We ran HSE06 on the (10-11) facet of Mg2SrF6 in No. 162 (13.6 Å film) (remark: doubtful: it includes the strain energy of another functional's geometry) and found that its specific surface energy is 0.53 J/m². We ran HSE06 on the (001) surface of CrB-type SrGe in Cmcm (6.2 Å film) (remark: doubtful: it includes the strain energy of another functional's geometry) and found that its specific surface energy is 0.75 J/m². We ran r²SCAN on the (101) surface of Ti2Co2Pd in P4/mbm (7.9 Å film) and found that its specific surface energy is 2.30 J/m². When the (010) facet of RuLaSi2 in No. 11 (10.2 Å film) is calculated with r²SCAN, the specific surface energy is 1.47 J/m².